Simulation summary

r²SCAN run on Fe₅BGe₂ (I4/mcm), (100) plane strained biaxially by +2% finished: atomic volume = 11.6 Å^3/atom